Calculated properties

formula; space group; case; method; remark; result
gas-phase reaction Rh(C5Me5)(chd) + NH3 → Rh(NH2)(chd) + C5Me5H; -; chd: 1,3-cyclohexadiene; r²SCAN-D4//PBE0-D3(BJ); "not checked against measurements; the saddle lies below the separated products; the barrier from the reactants' complex may be much higher"; activation enthalpy at 298 K (one step, from separated reactants) 157.7 kJ/mol
reaction MoH2(cyclo[CCHCHCHCH])(Cp)* → MoH2(Cp)* + cyclo[CCHCHCHCH]* on Mo(111); -; -; harmonic transition-state theory on RPBE//rev-vdW-DF2; -; "log10 of the forward rate constant in s⁻¹ (200 °C) 7.7; log10 of the forward rate constant in s⁻¹ (300 °C) 8.6; log10 of the forward rate constant in s⁻¹ (400 °C) 9.3; log10 of the backward rate constant in s⁻¹ (300 °C, per site at unit coverages) 3.1"
(0001) face of low quartz (SiO₂), initially adsorbate-free and closed by Si–O–Si linkages, with HF adsorbed to an areal density of 4.9 nm⁻²; -; 1.44 nm² surface cell; HSE06//r²SCAN+rVV10; a rebuilt layer, which a real surface needn't reach; shift of the vacuum level from the unmodified surface (against the potential deep in the slab) -0.04 eV
amorphous InGaZnO₄ quenched at 3 K/ps; -; "O atom (bonded to 2 In and 2 Ga; to 1 In and 2 Ga without the defect; 3.53 Å from the defect) at an O vacancy (charge +2; the missing O was bonded to 2 In, 1 Ga and 1 Zn; nearest metals In at 2.0 Å, Zn at 2.1 Å, Ga at 2.3 Å, In at 2.8 Å and In at 2.8 Å)"; r²SCAN; "not checked against measurements; a learned potential made the glass; includes a lasting rearrangement of the glass; without the cell's charged background, about 0.2 eV higher per unit of positive charge; with the core hole its sign may differ"; "initial-state O 1s binding-energy shift (relative to its element's mean in the defect-free film) 0.19 eV; initial-state O 1s binding-energy shift (relative to the same atom without the defect) -0.02 eV"
H-covered Si(001)-(2×1) with rebonded SB step edges, apart from the reacting sites; -; reaction GeCl4(g) → GeCl3* + Cl* (dissociative adsorption) at two neighbouring rebonded atoms at a step's foot (bare Si and bare Si), 4.73 nm² surface cell; HSE06-D3(BJ)//r²SCAN+rVV10; not checked against measurements; "adsorption energy before reaction (negative if bound) -0.59 eV; reaction energy (from the separated reactants to the product) -3.62 eV"
amorphous In2O3; -; "O atom (bonded to 3 In; 3.12 Å from the defect) at an O vacancy (charge +2; the missing O was bonded to 4 In; nearest metals In at 2.2 Å, In at 2.3 Å, In at 2.3 Å, In at 2.7 Å and In at 3.6 Å)"; HSE06 on r²SCAN geometries; "such values missed their lab check; a learned potential made the glass; includes a lasting rearrangement of the glass"; quadrupole coupling C_Q of ¹⁷O 4.83 MHz
baddeleyite-type hafnia; -; complex of the O vacancy and W substituting for Hf (VO–WHf), global-minimum configuration found for each charge state; HSE; "the supercell may bias an open shell's anisotropy; not checked against measurements"; "change in formation energy at a hydrostatic volume change of -1.5% (charge 0) -80 meV; change in formation energy at a hydrostatic volume change of +1.5% (charge 0) 78 meV; change in formation energy at -2% biaxial strain in the (001) plane (charge 0) -210 meV; change in formation energy at +2% biaxial strain in the (001) plane (charge 0) 85 meV; change in formation energy at -1% strain under uniaxial stress along [100] (charge 0) -21 meV; change in formation energy at +1% strain under uniaxial stress along [100] (charge 0) 18 meV"
bare RuAl(110); -; "surface Al atom (bonded to 6 Ru and 4 Al, and to Ru of the adsorbate; level with the adsorbate-free surface's top heavy atom; one of 2 alike) beside intact adsorbed (2,4-dimethylpentadienyl)(ethylcyclopentadienyl)ruthenium, coverage 1.00 per nm²"; RPBE ΔSCF on r²SCAN+rVV10 geometries; "its lab check passed, but had no case like this; partly dissociated, with a bond stretched by over 18%; its calibration, in a metal, may not carry over"; core-level Al 2p3/2 binding energy (from the Fermi level, calibrated to one measured line) 71.79 eV
Br atom transfer from adsorbed SiBr₃Cl to the Si-terminated NbSi₂(101̄2) surface, leaving SiBr₂Cl*; -; -; RPBE//rev-vdW-DF2; -; energy of the transition state relative to the gas-phase reactant 0.82 eV
β-gallium(III) oxide; -; Na substituting for Ga (NaGa), charge -1, spin 1/2, on the Ga site with 6 O at a mean 2.00 Å, about C1 symmetry, nucleus: O with 2 Ga at 1.77 to 1.78 Å and 1 Na at 2.11 Å, 3.18 Å from the atom with the most spin; DD-PBE0 on HSE06 geometries; -; "isotropic ¹⁷O hyperfine coupling a -3.37 MHz; axial ¹⁷O hyperfine coupling b (A∥ = a + 2b) -2.81 MHz; net spin on the atom (in its Voronoi cell) 0.015 electrons"
gas-phase reaction SiCl(CH3)3 + B(OH)(OSiH3)2 → Si(CH3)3(OB(OSiH3)2) + HCl; -; "second reactant: a molecular model of boron's hydroxyl; surface modeled: silica"; r²SCAN-D4//ωB97X-D3(BJ); not checked against measurements; reaction enthalpy at 298 K -3.4 kJ/mol
clean Cu(111); -; reaction Mo(MeCp)(CO)2(NO) → O* + C8H7MoNO2* (Mo(MeCp)(CO)2(NO) = dicarbonyl(methylcyclopentadienyl)(nitrosyl)molybdenum), 0.88 nm² supercell; RPBE//r²SCAN+rVV10; not checked against measurements; reaction energy (from the separated reactants to the adsorbed products, with the surface annealed) 0.72 eV
wurtzite ZnO; P63mc; C on O's site, charge 0, spin 1, about C1 symmetry, nucleus: C with 4 Zn at 2.01 to 2.05 Å, part of the defect and with the most spin; HSE; -; "isotropic ¹³C hyperfine coupling a 31.1 MHz; axial ¹³C hyperfine coupling b (A∥ = a + 2b) -29.4 MHz; net spin on the atom (in its Voronoi cell) 1.280 electrons; net s spin on the atom (in its PAW sphere) 0.032 electrons; net p spin on the atom (in its PAW sphere) 0.662 electrons"
HCl* + O* → OH* + Cl* on Ru(0001); -; -; harmonic transition-state theory on r²SCAN+rVV10//rev-vdW-DF2; "the same calculation in rev-vdW-DF2 missed its lab check on barriers; a lower minimum lies just before the saddle"; "log10 of the forward rate constant in s⁻¹ (200 °C, per site at unit coverages) 12.9; log10 of the forward rate constant in s⁻¹ (300 °C, per site at unit coverages) 12.7; log10 of the forward rate constant in s⁻¹ (400 °C, per site at unit coverages) 12.5"
an extra Al atom in amorphous SrTiO3; -; charge +3, Fermi level at mid-gap, mean over cells' lowest sites; HSE06 on r²SCAN geometries; "not checked against measurements; a learned potential made the glass"; solution energy (against a free Al atom) -7.98 eV
NiAl(110) (clean surface); -; "surface Al atom (bonded to 6 Ni and 4 Al, and to C of the adsorbate; level with the adsorbate-free surface's top heavy atom) beside intact adsorbed CH3, coverage 1.08 × 10¹⁴ cm⁻²"; r²SCAN+rVV10; -; "shortest bond length Al-Ni 2.44 Å; longest bond length Al-Ni 2.52 Å; shortest bond length Al-Al 2.86 Å; longest bond length Al-Al 2.95 Å; bond length Al-C (to the adsorbate) 2.16 Å"
rutile titanium dioxide; P4₂/mnm, #136; Mn interstitial (Mnᵢ); r²SCAN with HSE06 band edges; "a lower state may be missing; less sure for a partly filled d or f shell; the host's gap is unsure"; "transition level above valence band (+4/+3) 2.32 eV; transition level below conduction band (+4/+3) 1.06 eV; transition level above valence band (+3/+2) 2.71 eV; transition level below conduction band (+3/+2) 0.67 eV; transition level above valence band (+2/+1) 3.16 eV; transition level below conduction band (+2/+1) 0.22 eV"
Si₃H₈* → SiH₃SiH₂SiH₂* + H* on O-precovered, Si-terminated tetragonal MoSi₂(112) (12.1 O/nm²); -; surface cell area 1.24 nm²; harmonic transition-state theory on optB88-vdW//rev-vdW-DF2; "the same calculation in rev-vdW-DF2 missed its lab check on clean surfaces' barriers; the layer has a lower arrangement that the search missed; the surface itself rearranges; may include a further rebuilding of the surface; any barrier to entering the layer is left out; the saddle is mainly another motion than the bond's breaking"; log10 of the reaction probability per collision from the gas (300 °C, if the layer doesn't block it) -5.6
beta-Si3N4; P63/m; O on N's site next to a vacancy of Si, charge -3, Cs symmetry, local vibrational mode: the only one found about its light atoms, in a phonon gap; r²SCAN; "further local modes may be missing; may lie within the host's longitudinal optical band"; "share of the mode's kinetic energy (on a Si 1.63 Å from the defect's O) 0.23; share of the mode's kinetic energy (on a Si 1.62 Å from the defect's O) 0.21; share of the mode's kinetic energy (on the defect's O) 0.15"
pseudomorphic Ir overlayer on Rh(111); -; 3 ML; r²SCAN+rVV10; the slab's magnetism may be an artefact; "work function 5.62 eV; shortest distance from the first layer to substrate Rh 2.70 Å; Bader charge per atom of the first layer -0.04 e; magnitude of the top layer's Hirshfeld spin moment per atom 0.00 μB; top layer's d-band centre relative to the Fermi level -2.41 eV"
gas-phase electron-impact dissociative ionization NbH₃ + e⁻ → NbH₂⁺ (rearranged) + H + 2e⁻; -; -; CCSD(T)//ωB97X-D3(BJ); "not checked against measurements; a structure keeps a stray imaginary mode"; thermochemical threshold energy at 0 K 9.84 eV
gaseous doublet CoH2Cl2; -; -; ωB97X-D3(BJ); "a species has a lower, rearranged form; a species is a high-lying doublet, not what would really form"; dipole moment 0.23 D
clean W(110); -; "reaction Hf(MeCp)2Me(OMe) → C14H19HfO* + H* (by C-H scission; Hf(MeCp)2Me(OMe) = methoxo(methyl)bis(methylcyclopentadienyl)hafnium) at a full inhibitor layer of acetic acid (bound by AcOH → C2H3O2* + ½ H2; 7.4 per nm²), 1.48 nm² periodic slab, gas held at 10 Pa"; transition-state theory on r²SCAN+rVV10; "not checked against measurements; from a constrained structure, not a true saddle; the inhibitors move aside, over an unknown barrier; with estimated vibrations"; "Arrhenius activation energy of the reaction from the adsorbed state (250 °C) 4.52 eV; log10 of the prefactor of the reaction from the adsorbed state in s⁻¹ (250 °C) 10.7; log10 of the rate constant of the reaction from the adsorbed state in s⁻¹ (250 °C) -32.8; log10 of the reaction probability per collision (250 °C) -46.4"
amorphous Al₂O₃ surface bearing 7.2 OH groups per nm²; -; "MoO2Cl2 adsorbed on a full inhibitor layer of 1,2-ethanedithiol (bound by ethanedithiol + OH* → C2H5S2* + H2O; 2.7 per nm²), 1.11 nm² periodic slab, gas held at 10 Pa"; transition-state theory on HSE06-D3(BJ)//r²SCAN+rVV10; "not checked against measurements; one patch of a glass that a learned potential made; the slab has a lower form; with estimated vibrations"; log10 of the equilibrium fractional coverage by the intact molecule, ignoring reactions (400 °C) -5.2